rock-salt LiBr (Fm-3m); optB86b-vdW; length of lattice vector a: 5.453 angstrom [observed: a = 5.49 Å (NaCl structure, x-ray diffraction)]
nickel tantalate (NiTa2O6) (P4_2/mnm, #136); RPBE; E_form: -2.2 eV atom⁻¹